V_{N} (q = 0) in Zr8N5 (C2/m) (N-rich) was studied in r2SCAN, where its defect formation energy equals 3.38 eV.
Na3SmBr6 (R3) was studied in HSE06 (remark: 4f levels left out), where its calculated least direct gap equals 5.65 eV and its calculated band gap with spin-orbit coupling equals 5.35 eV.
Within r2SCAN, CaCu2S2 (P-3m1) is found to have a shear modulus of 38 GPa and a Young's modulus of 98 GPa.
Within r2SCAN+rVV10, the (101) surface of AgInSiSe4 (I-4) is found to have a surface energy of 0.54 J/m2.
Within r2SCAN, NiBe8Si7As12P4 (P1) is found to have an energy of formation of -0.28 eV/atom.
Zn18NbW17N36 (P-6m2) was studied in r2SCAN, where its calculated band gap equals 0.00 eV.
Within r2SCAN, Pt8Ga7Sn9 (F-43m) (no spin) is found to have a density of 10.63 g/cm³, a cohesive energy of 4.47 eV/atom and a states at Fermi level of 0.304 per eV per atom.
Within HSE06, as a correction to r2SCAN+U+rVV10, a spinel nickel germanate(100) slab (remark: about 0.9 eV less on a face of like energy) is found to have an ionisation energy by HSE06 of 8.23 eV and an electron affinity by HSE06 at the most stable face of 4.29 eV.
GdSbBr6 (C2) was studied in HSE06, where its calculated least direct gap equals 3.84 eV.
The (110) surface of Ca2PtO4 (Cmmm) was studied in r2SCAN, where its surface energy equals 1.11 J/m2.
The (001) surface of Ti2Ta2C3 (C2/m) was studied in r2SCAN, where its work function equals 3.24 eV.
YSc2N3 (P-3m1) was studied in DD-RSH-CAM with spin-orbit coupling, where its calculated band gap equals 0.91 eV.